DFT results

When Ga5SbAs2Se3 [Pmm2] is calculated with r²SCAN+rVV10 (remark: doubtful: it includes the strain energy of another functional's geometry), the energy of mixing from Ga5As3Se3 and Ga5Sb3Se3 in the Pmm2 structure is 9.567 meV/atom.